Computed values

Task: estimate the HSE06-D3(BJ)//r2SCAN+rVV10 result for the etch step (*O)2SiF2 + HCl(g) → (*O)SiClF2 + *OH (HCl breaking the Si-O back bond; once the site has reacted with 1 HF) on α-SiO₂ (quartz) (101̄0) with 7.6 vicinal Si–OH per nm² (in-plane cell area of 1.31 nm²) (remark: not checked against measurements).
Answer: initial-state adsorption energy Ead (negative for binding) -0.37 eV, product energy minus the sum of the isolated reactant energies 0.35 eV and product energy relative to the separated reactants at the best site found -0.01 eV